Simulation summary

| crystal | case | method | remark | ΔV (top vacuum − bottom vacuum) [mV] | 2D electric polarization along the upward surface normal [pC/m] |
|---|---|---|---|---|---|
| 5L MoS$_{2}$ (AbA BcB AbA BaB AbA) | stacking listed bottom to top, anions in uppercase | HSE06-D3(BJ) on r2SCAN+rVV10 geometries | not checked against measurements | 1.0 | 0.009 |